* splitting of a free ClF$_{3}$ molecule into neutral ClF$_{2}$ and F fragments: ωB97M-V//ωB97X-D3(BJ) (remark: not checked against measurements) BDE(0 K) 2.01 eV
* gas-phase dissociation BMeI → BMe + I: PBE0-D3(BJ)//ωB97X-D3(BJ) (remark: not checked against measurements) BDE(0 K) 2.81 eV
* splitting of a free MoCl$_{4}$ molecule into neutral MoCl$_{3}$ and Cl fragments: B2GP-PLYP-D3(BJ)//ωB97X-D3(BJ) (remark: not checked against measurements) BDE(0 K) 3.49 eV
* splitting of a free ReO(OH) molecule into neutral Re(OH) and O fragments: PBE0-D3(BJ)//ωB97X-D3(BJ) (remark: not checked against measurements) BDE(0 K) 6.65 eV
* bond scission in a free Sn(SH)$_{3}$ molecule to form Sn(SH)$_{2}$ and SH: ωB97M-V//ωB97X-D3(BJ) (remark: not checked against measurements) BDE(0 K) 1.26 eV
* gas-phase dissociation SnCl2(NCMe) → SnCl2 + MeCN, NCMe: acetonitrile: r²SCAN-D4//ωB97X-D3(BJ) (remark: not checked against measurements) BDE(0 K) 0.63 eV
* the gas-phase dissociation RuFCl3 → RuFCl2 + Cl: B2GP-PLYP-D3(BJ)//ωB97X-D3(BJ) (remark: not checked against measurements; a ground state's spin is unsure; an electronic state is unsure) BDE(0 K) 2.47 eV
* I–H bond in gas-phase HI: PBE0-D3(BJ)//ωB97X-D3(BJ) (remark: not checked against measurements) BDE(0 K) 2.93 eV
* gas-phase dissociation Ge(O)Me → GeMe + O: B2GP-PLYP-D3(BJ)//ωB97X-D3(BJ) (remark: not checked against measurements) BDE(0 K) 4.63 eV
* splitting of a free SbO$_{2}$Br molecule into neutral SbOBr and O fragments: PBE0-D3(BJ)//ωB97X-D3(BJ) (remark: not checked against measurements) BDE(0 K) 2.14 eV
* gas-phase dissociation AlH2(OMe) → AlH(OMe) + H: r²SCAN-D4//ωB97X-D3(BJ) (remark: not checked against measurements) BDE(0 K) 3.40 eV
* the gas-phase dissociation SiF3Cl → SiF3 + Cl: B2GP-PLYP-D3(BJ)//ωB97X-D3(BJ) (remark: not checked against measurements) BDE(0 K) 4.94 eV
* gas-phase dissociation GeMe3(OCH2CF3) → GeMe3 + OCH2CF3: r²SCAN-D4//ωB97X-D3(BJ) (remark: not checked against measurements) BDE(0 K) 3.93 eV
* splitting of a free GeF$_{4}$(NH$_{3}$) molecule into neutral GeF$_{3}$(NH$_{3}$) and F fragments: ωB97M-V//ωB97X-D3(BJ) (remark: not checked against measurements) BDE(0 K) 5.29 eV
* the gas-phase dissociation HCS → CH + S: r²SCAN-D4//ωB97X-D3(BJ) (remark: not checked against measurements) BDE(0 K) 6.30 eV
* gas-phase dissociation MgCl(NHMe) → Mg(NHMe) + Cl: PBE0-D3(BJ)//ωB97X-D3(BJ) (remark: not checked against measurements) BDE(0 K) 4.70 eV
* gas-phase dissociation GaCl(NMe2)2 → GaCl(NMe2) + NMe2: B2GP-PLYP-D3(BJ)//ωB97X-D3(BJ) (remark: not checked against measurements) BDE(0 K) 3.16 eV
* bond scission in a free IrI(CO)$_{2}$ molecule to form IrI(CO) and CO: B2GP-PLYP-D3(BJ)//ωB97X-D3(BJ) (remark: not checked against measurements; includes a large, rough spin-orbit shift; a ground state's spin is unsure) BDE(0 K) 2.82 eV
* the gas-phase dissociation SnCl3(OAc) → SnCl2(OAc) + Cl: r²SCAN-D4//ωB97X-D3(BJ) (remark: not checked against measurements) BDE(0 K) 3.44 eV
* bond scission in a free C$_{2}$F$_{3}$Cl molecule to form CFCl and CF$_{2}$, parent molecule: chlorotrifluoroethylene: r²SCAN-D4//ωB97X-D3(BJ) (remark: not checked against measurements) BDE(0 K) 3.73 eV
* gas-phase dissociation BMe(OH) → B(OH) + CH3: ωB97M-V//ωB97X-D3(BJ) (remark: not checked against measurements) BDE(0 K) 2.28 eV
* bond scission in a free AlH$_{2}$(AsH$_{3}$) molecule to form AlH$_{2}$ and AsH$_{3}$: ωB97M-V//ωB97X-D3(BJ) (remark: not checked against measurements) BDE(0 K) 0.37 eV
* splitting of a free MoH$_{2}$Cl$_{4}$ molecule into neutral MoH$_{2}$Cl$_{3}$ and Cl fragments: PBE0-D3(BJ)//ωB97X-D3(BJ) (remark: not checked against measurements; the neutral has a lower form) BDE(0 K) 1.92 eV
* the gas-phase dissociation SnHCl2 → SnHCl + Cl: r²SCAN-D4//ωB97X-D3(BJ) (remark: not checked against measurements) BDE(0 K) 2.64 eV